## S substituting for Co at the coincidence interface of B20 CoSi(001) with Ta-terminated WC-type TaN(0001), one solute atom per 1.54 nm², with TaN strained -0.5% and -1.5% to fit a 8:21 surface-cell match at 0° rotation
RPBE results
remark: not checked against measurements; an idealized interface, with no sites tried inside the TaN; the interface was relaxed in a higher electronic state; the solute relaxes over 1 Å off that site
segregation energy from a substitutional site in bulk CoSi (negative if bound) (most stable site): -3.06 eV